Simulation summary

With PBEsol+DMFT, we obtain for CoIn2 in Fm-3m a largest lasting magnetic moment of any d shell in the paramagnetic regime of 0.316 Bohr magnetons, an instantaneous d-shell moment (maximum over sites) of 1.404 Bohr magnetons and a QP mass enhancement of 1.524.
Calculations on low-temperature orthorhombic La2NiO4 with PBEsol+DMFT yield a largest lasting magnetic moment of any d shell in the paramagnetic regime of 1.802 Bohr magnetons and an instantaneous d-shell moment (maximum over sites) of 1.863 Bohr magnetons.
Calculations on As3H4MnNS6 in R3 (+1.5% biaxial strain parallel to (0001)) with PBEsol+DMFT yield a largest lasting magnetic moment of any d shell in the paramagnetic regime of 4.816 Bohr magnetons and an instantaneous d-shell moment (maximum over sites) of 4.835 Bohr magnetons.
With PBEsol+DMFT, we obtain for InMnPtTi in F-43m (cell parameters taken from TiMnPtAl) a largest lasting magnetic moment of any d shell in the paramagnetic regime of 0.369 Bohr magnetons, an instantaneous d-shell moment (maximum over sites) of 1.865 Bohr magnetons and a QP mass enhancement of 1.501.
With PBEsol+DMFT, we obtain for MnAu3Cu in C2/c a largest lasting magnetic moment of any d shell in the paramagnetic regime of 3.789 Bohr magnetons and an instantaneous d-shell moment (maximum over sites) of 3.886 Bohr magnetons.
With PBEsol+DMFT, we obtain for F6NbSr in Fm-3m a largest lasting magnetic moment of any d shell in the paramagnetic regime of 0.917 Bohr magnetons and an instantaneous d-shell moment (maximum over sites) of 1.316 Bohr magnetons.
Calculations on F4GeMn in R-3m with PBEsol+DMFT yield a largest lasting magnetic moment of any d shell in the paramagnetic regime of 4.930 Bohr magnetons and an instantaneous d-shell moment (maximum over sites) of 4.937 Bohr magnetons.
Calculations on In3Ni2 in P-3m1 ([11-20] axis strained uniaxially by +1.5%) with PBEsol+DMFT yield a largest lasting magnetic moment of any d shell in the paramagnetic regime of 0.035 Bohr magnetons, an instantaneous d-shell moment (maximum over sites) of 0.955 Bohr magnetons and a QP mass enhancement of 1.221.
Calculations on MoPt in Pmma with PBEsol+DMFT yield a largest lasting magnetic moment of any d shell in the paramagnetic regime of 0.057 Bohr magnetons, an instantaneous d-shell moment (maximum over sites) of 1.756 Bohr magnetons and a QP mass enhancement of 1.083.
With PBEsol+DMFT, we obtain for CP2Ru2Sr2 in C2/m (cell parameters taken from Sr2Fe2CP2) a largest lasting magnetic moment of any d shell in the paramagnetic regime of 0.051 Bohr magnetons, an instantaneous d-shell moment (maximum over sites) of 1.461 Bohr magnetons and a QP mass enhancement of 1.057.
With PBEsol+DMFT, we obtain for Hf3N6NbZr2 in P3m1 a largest lasting magnetic moment of any d shell in the paramagnetic regime of 0.059 Bohr magnetons, an instantaneous d-shell moment (maximum over sites) of 1.581 Bohr magnetons and a QP mass enhancement of 1.011.
Calculations on Ba2MnO3 in P-3m1 (under an applied pressure of 4 GPa) with PBEsol+DMFT yield a largest lasting magnetic moment of any d shell in the paramagnetic regime of 4.877 Bohr magnetons and an instantaneous d-shell moment (maximum over sites) of 4.890 Bohr magnetons.
Calculations on Cu2F6Mg in P-31m with PBEsol+DMFT yield a largest lasting magnetic moment of any d shell in the paramagnetic regime of 0.961 Bohr magnetons and an instantaneous d-shell moment (maximum over sites) of 0.981 Bohr magnetons.
With PBEsol+DMFT, we obtain for MnPb3Ru4 in I4/mmm a largest lasting magnetic moment of any d shell in the paramagnetic regime of 3.779 Bohr magnetons and an instantaneous d-shell moment (maximum over sites) of 3.915 Bohr magnetons.
Calculations on MgO5V2 in Cmcm (under an applied pressure of 3 GPa) with PBEsol+DMFT yield a largest lasting magnetic moment of any d shell in the paramagnetic regime of 1.012 Bohr magnetons and an instantaneous d-shell moment (maximum over sites) of 1.591 Bohr magnetons.
With PBEsol+DMFT, we obtain for manganese fluorotitanate in P-1 (-3% (010) biaxial strain, out-of-plane dimension fixed) a largest lasting magnetic moment of any d shell in the paramagnetic regime of 4.890 Bohr magnetons and an instantaneous d-shell moment (maximum over sites) of 4.900 Bohr magnetons.
Calculations on Sr3NiBi2O9 in P-3m1 with PBEsol+DMFT yield a largest lasting magnetic moment of any d shell in the paramagnetic regime of 0.243 Bohr magnetons, an instantaneous d-shell moment (maximum over sites) of 1.304 Bohr magnetons and a QP mass enhancement of 1.585.
With PBEsol+DMFT, we obtain for RuAl2 in Fm-3m a largest lasting magnetic moment of any d shell in the paramagnetic regime of 0.080 Bohr magnetons, an instantaneous d-shell moment (maximum over sites) of 1.341 Bohr magnetons and a QP mass enhancement of 1.086.
Calculations on CaLaFe4Si4 in P4/mmm with PBEsol+DMFT yield a largest lasting magnetic moment of any d shell in the paramagnetic regime of 0.355 Bohr magnetons, an instantaneous d-shell moment (maximum over sites) of 1.718 Bohr magnetons and a QP mass enhancement of 1.428.
With PBEsol+DMFT, we obtain for FeGe3Ir4Sr2 in P-4m2 a largest lasting magnetic moment of any d shell in the paramagnetic regime of 2.494 Bohr magnetons and an instantaneous d-shell moment (maximum over sites) of 2.732 Bohr magnetons.
With PBEsol+DMFT, we obtain for TaMn2AlB4 in Pmmm a largest lasting magnetic moment of any d shell in the paramagnetic regime of 1.213 Bohr magnetons, an instantaneous d-shell moment (maximum over sites) of 2.240 Bohr magnetons and a QP mass enhancement of 2.805.
With PBEsol+DMFT, we obtain for O6PdSb2Sr in R3 a largest lasting magnetic moment of any d shell in the paramagnetic regime of 0.000 Bohr magnetons and an instantaneous d-shell moment (maximum over sites) of 1.111 Bohr magnetons.
With PBEsol+DMFT, we obtain for O2SnV in R-3m a largest lasting magnetic moment of any d shell in the paramagnetic regime of 1.965 Bohr magnetons and an instantaneous d-shell moment (maximum over sites) of 2.176 Bohr magnetons.
Calculations on GaGeMn6 in P4/mmm (-1% biaxial strain parallel to (100)) with PBEsol+DMFT yield a largest lasting magnetic moment of any d shell in the paramagnetic regime of 2.828 Bohr magnetons and an instantaneous d-shell moment (maximum over sites) of 3.200 Bohr magnetons.
Calculations on CsH4NiRb in I-4m2 with PBEsol+DMFT yield a largest lasting magnetic moment of any d shell in the paramagnetic regime of 0.032 Bohr magnetons and an instantaneous d-shell moment (maximum over sites) of 0.870 Bohr magnetons.
With PBEsol+DMFT, we obtain for CaCrIrGe2 in I-4m2 a largest lasting magnetic moment of any d shell in the paramagnetic regime of 2.774 Bohr magnetons and an instantaneous d-shell moment (maximum over sites) of 3.205 Bohr magnetons.
With PBEsol+DMFT, we obtain for BaCrF6 in Fm-3m (on the lattice of SrCrF6) a largest lasting magnetic moment of any d shell in the paramagnetic regime of 1.931 Bohr magnetons and an instantaneous d-shell moment (maximum over sites) of 2.182 Bohr magnetons.
Calculations on NbOs3 in Pm-3m with PBEsol+DMFT yield a largest lasting magnetic moment of any d shell in the paramagnetic regime of 0.056 Bohr magnetons, an instantaneous d-shell moment (maximum over sites) of 1.690 Bohr magnetons and a QP mass enhancement of 1.010.
Calculations on Ir2NiPt in I-4m2 with PBEsol+DMFT yield a largest lasting magnetic moment of any d shell in the paramagnetic regime of 0.206 Bohr magnetons, an instantaneous d-shell moment (maximum over sites) of 1.057 Bohr magnetons and a QP mass enhancement of 1.283.
Calculations on α-dititanium trioxide ([1-100] axis strained uniaxially by +3%) with PBEsol+DMFT yield a largest lasting magnetic moment of any d shell in the paramagnetic regime of 0.158 Bohr magnetons, an instantaneous d-shell moment (maximum over sites) of 1.325 Bohr magnetons and a QP mass enhancement of 1.356.
Calculations on Co2InMn in Fm-3m (cell parameters taken from MnCo2Al) with PBEsol+DMFT yield a largest lasting magnetic moment of any d shell in the paramagnetic regime of 3.209 Bohr magnetons and an instantaneous d-shell moment (maximum over sites) of 3.432 Bohr magnetons.
Calculations on Mg2PdO3 in Immm (+6.75% shear strain between [100] and [010]) with PBEsol+DMFT yield a largest lasting magnetic moment of any d shell in the paramagnetic regime of 1.617 Bohr magnetons and an instantaneous d-shell moment (maximum over sites) of 1.709 Bohr magnetons.